1. Bi<sub>4</sub>Th<sub>3</sub> in I-43d: r2SCAN+rVV10 and r2SCAN (remark: signs depend on the cell's orientation) piezoelectric strain coefficient (d14) -7.6 pC/N
2. Zn2Ti3O8 in C2/m, holes: HSE06 + SOC Seebeck coefficient at 900 K (doping 1e+18 per cm³) 807 μV/K, Seebeck coefficient at 900 K (doping 1e+19 per cm³) 609 μV/K, Seebeck coefficient at 900 K (doping 1e+20 per cm³) 411 μV/K, Seebeck coefficient at 900 K (doping 1e+21 per cm³) 214 μV/K
3. Ga<sub>2</sub>Ag<sub>2</sub>Te<sub>3</sub>S in C2: r2SCAN+rVV10 highest phonon frequency 343 cm-1, highest longitudinal phonon frequency at gamma 343 cm-1, mean phonon frequency 134 cm-1, Debye temperature of the mean phonon frequency 257 K, widest phonon gap 60 cm-1, zero point energy 24.9 meV/atom
4. Hf2Se3S in P-3m1, electrons: HSE06 + SOC highest power factor over relaxation time (with a coefficient of at least 100 microvolt per K, 300 K) 11 ×10¹⁰ W/(m K² s)
5. SnCdP<sub>2</sub> chalcopyrite: r2SCAN+rVV10 specific heat at 300 K 0.310 J/(g K)
6. BaAl4O7 in Pmn21: r2SCAN rms displacement along one axis at 0 K (Ba) 0.044 Å, rms displacement along one axis at 0 K (Al) 0.045 Å, rms displacement along one axis at 0 K (O) 0.059 Å
7. Ba5SrS6 in C2/m, holes: r2SCAN + SOC Seebeck coefficient at 300 K (doping 1e+18 per cm³) 606 μV/K, Seebeck coefficient at 300 K (doping 1e+19 per cm³) 410 μV/K, Seebeck coefficient at 300 K (doping 1e+20 per cm³) 232 μV/K, Seebeck coefficient at 300 K (doping 1e+21 per cm³) 112 μV/K
8. Ag2GaAlSe4 in I-4, holes: HSE06 + SOC highest power factor over relaxation time (300 K) 13 ×10¹⁰ W/(m K² s), highest power factor over relaxation time (600 K) 33 ×10¹⁰ W/(m K² s), highest power factor over relaxation time (900 K) 48 ×10¹⁰ W/(m K² s)
9. CuYSrSe<sub>2</sub>S in Cmcm: r2SCAN vibrational free energy (50 K) 26 meV/atom, vibrational free energy (100 K) 22 meV/atom, vibrational free energy (200 K) 0.0 meV/atom, vibrational free energy (298 K) -33 meV/atom, vibrational free energy (600 K) -178 meV/atom, vibrational free energy (1000 K) -430 meV/atom
10. Lu<sub>2</sub>O<sub>3</sub> in R-3c, at 300 kelvin: r2SCAN lattice thermal conductivity (a) 15 W/(m K), lattice thermal conductivity (b) 15 W/(m K), lattice thermal conductivity (c) 15 W/(m K); vs expt.: Lu2O3 (bixbyite, Ia-3): thermal conductivity 12.5 W/(m K) (303 K, undoped), thermal conductivity 12.5 W/(m K) (298 K)
11. TiFe<sub>2</sub>Ba<sub>3</sub>O<sub>9</sub> in P6<sub>3</sub>mc, at 600 kelvin: r2SCAN+U median free path (heat carriers) 11 nm, median speed (heat carriers) 3.0 km/s, median lifetime (heat carriers) 2.8 ps
12. BiMgSr<sub>2</sub>Sb in Cmc2<sub>1</sub>: r2SCAN+rVV10 and r2SCAN strongest Raman line 71 cm-1, strongest Raman line percent of area 22, strongest Raman line efficiency 1200 ×10⁻⁹ per cm per sr, total Raman efficiency 5400 ×10⁻⁹ per cm per sr, mean electronic permittivity 9.20
13. SrTeO<sub>4</sub> in Pbcn, at 600 kelvin: r2SCAN median free path (heat carriers) 8.2 nm, median speed (heat carriers) 2.1 km/s, median lifetime (heat carriers) 4.2 ps
14. Ga<sub>2</sub>ZnS<sub>4</sub> in P-42m, p-type carriers: r2SCAN + SOC Seebeck coefficient at 900 K (doping 1e+18 per cm³) 802 μV/K, Seebeck coefficient at 900 K (doping 1e+19 per cm³) 604 μV/K, Seebeck coefficient at 900 K (doping 1e+20 per cm³) 406 μV/K, Seebeck coefficient at 900 K (doping 1e+21 per cm³) 216 μV/K
15. Ir<sub>2</sub>ZrK<sub>3</sub>O<sub>9</sub> in P6<sub>3</sub>/mmc, at 300 kelvin: r2SCAN median free path (heat carriers) 25 nm, median speed (heat carriers) 2.9 km/s, median lifetime (heat carriers) 8.6 ps
16. Zn<sub>7</sub>CdSe<sub>8</sub> in F-43m, p-type carriers: PBEsol on HSE06 bands + SOC density of states mass of all valleys at 300 K 1.1 m_e, effective density of states at 300 K 2.9 ×10¹⁹ per cm³, modelled Seebeck coefficient at 1e18 per cm3 at 300 K 460 μV/K, modelled highest power factor at 300 K 9.5 μW/(cm K²), electronic permittivity 6.20, static permittivity 9.5